Ca26CdC27Se9 [P3m1, No. 156] was studied in B3LYP, where its cell volume per atom equals 19.5 Å³/atom.
La3Cu4Si4 [Immm] was studied in r2SCAN, where its total magnetic moment per atom equals 0.00 μ_B/atom.
Within r²SCAN+rVV10, BaYSbS [P4/nmm, No. 129] is found to have a calculated density of 5.11 g/cc, an energy relative to competing phases of 46 meV/atom, a cohesive energy Ec of 4.99 eV per atom and a density of states at the Fermi level of 0.07 per eV per atom.
Within r²SCAN+rVV10, Y3C2 [P-3m1, No. 164] is found to have a cell volume per atom of 21.0 Å³/atom.
Within r2SCAN, Pt8GaAlGe6 [Pm, No. 6] is found to have a shear modulus μ of 66 GPa and a modulus of elasticity of 175 GPa.
YNHCl [R-3m, No. 166] was studied in r²SCAN+D4, where its shear modulus μ equals 15 GPa and its modulus of elasticity equals 38 GPa.
Within r2SCAN, Na3AuGa4Si8O24 (0 0 1) [P2, No. 3] is found to have a surface energy σ of 1.02 J/m².
CaFeB2 [Pnma, No. 62] was studied in r2SCAN, where its maximum local magnetic moment equals 2.15 μB, its magnetization equals 0.00 T, its magnitude of the spin polarisation P at the Fermi energy equals 0.00 % and its energy advantage of parallel spin alignment over the best alternative arrangement equals -40 meV per magnetic atom.